the gas-phase dissociative ionization e⁻ + CF3CH2I → CH2ICF2 + F⁺ + 2 e⁻, parent molecule: 1,1,1-trifluoro-2-iodoethane | CCSD(T)//ωB97X-D3(BJ) | thermochemical threshold energy at 0 K: 22.54 eV
gas-phase dissociative electron attachment e⁻ + Zr(MeCp)2Me(OMe) → Zr(MeCp)2(OMe) + CH3⁻ | r2SCAN-D4//ωB97X-D3(BJ) (remark: not checked against measurements) | thermochemical threshold energy at 0 K: 2.43 eV
electron-impact fragmentation of GaF2Cl gas into the cation GaFCl⁺ and the atomic anion F⁻ | r2SCAN-D4//ωB97X-D3(BJ) (remark: not checked against measurements) | thermochemical threshold energy at 0 K: 10.56 eV
gas-phase dissociative electron attachment e⁻ + 1,3,5-C6H3F3 → C6H3F2 (SMILES Fc1c[c]cc(F)c1) + F⁻, parent molecule: 1,3,5-trifluorobenzene | B2GP-PLYP-D3(BJ)//ωB97X-D3(BJ) (remark: not checked against measurements) | thermochemical threshold energy at 0 K: 2.02 eV
the gas-phase dissociative electron attachment e⁻ + RuI(CO) → Ru(CO)⁻ + I | PBE0-D3(BJ)//ωB97X-D3(BJ) (remark: not checked against measurements; includes a large, rough spin-orbit shift; a ground state's spin is unsure) | thermochemical threshold energy at 0 K: 1.48 eV
electron-attachment-induced NH3 loss from gas-phase CoCl2(NH3) giving CoCl2⁻ | r2SCAN-D4//ωB97X-D3(BJ) (remark: not checked against measurements) | thermochemical threshold energy at 0 K: -1.43 eV
gas-phase dissociative electron attachment e⁻ + Si(OMe)3(OiPr) → Si(OMe)3 + OiPr⁻ | r2SCAN-D4//ωB97X-D3(BJ) (remark: not checked against measurements) | thermochemical threshold energy at 0 K: 3.39 eV
the gas-phase dissociative electron attachment e⁻ + Nb(NtBu)H → Nb(NtBu) + H⁻ | B2GP-PLYP-D3(BJ)//ωB97X-D3(BJ) (remark: not checked against measurements) | thermochemical threshold energy at 0 K: 2.30 eV